Calculated properties

[DFT (r2SCAN)] Ag3GeF7 (R3m), -1.5% uniaxial strain along [11-20] (remark: doubtful): harmonic mean of the directional hole effective masses = 5.079 m₀
[DFT (PBEsol)] GdNiAl4Ge2 (R-3m): volume = 18.3 Å³/atom